Computed values

monoclinic Li₃AlGa₂O₆ (C2/m)
functional: DFT-PBEsol
isotropic aggregate VP: 7.494 km s⁻¹
speed of sound (shear waves, polycrystal): 4.401 km s⁻¹
Debye temperature ΘD from the average sound velocity: 709.1 K

cubic Hf₃ZrPt₄Ge₄ (P-43m)
functional: DFT-PBEsol
isotropic aggregate VP: 4.514 km s⁻¹
speed of sound (shear waves, polycrystal): 2.309 km s⁻¹
Debye temperature ΘD from the average sound velocity: 288.4 K

monoclinic In₂Al₃GaN₆ (Cm)
functional: PET-OMAD-S (machine-learned potential)
isotropic aggregate VP: 7.304 km s⁻¹
speed of sound (shear waves, polycrystal): 3.998 km s⁻¹
Debye temperature ΘD from the average sound velocity: 577.5 K

cubic Ga₃BP₄ (P-43m)
functional: SevenNet-0 (machine-learned potential)
isotropic aggregate VP: 5.803 km s⁻¹
speed of sound (shear waves, polycrystal): 3.044 km s⁻¹
Debye temperature ΘD from the average sound velocity: 386.1 K

cubic MgLuYAl (F-43m)
functional: PET-OMat-S (machine-learned potential)
isotropic aggregate VP: 4.277 km s⁻¹
speed of sound (shear waves, polycrystal): 2.502 km s⁻¹
Debye temperature ΘD from the average sound velocity: 286.0 K

rhombohedral ScInAl₂O₆ (R3)
functional: DFT-r2SCAN
isotropic aggregate VP: 8.089 km s⁻¹
speed of sound (shear waves, polycrystal): 4.580 km s⁻¹
Debye temperature ΘD from the average sound velocity: 704.5 K

vacancy-ordered double perovskite Cs2SnCl6 (Fm-3m)
functional: DFT-r2SCAN
isotropic aggregate VP: 2.434 km s⁻¹
speed of sound (shear waves, polycrystal): 1.373 km s⁻¹
Debye temperature ΘD from the average sound velocity: 143.2 K

orthorhombic InGaAlP₃ (Imm2)
functional: DFT-PBE
isotropic aggregate VP: 5.854 km s⁻¹
speed of sound (shear waves, polycrystal): 3.345 km s⁻¹
Debye temperature ΘD from the average sound velocity: 391.4 K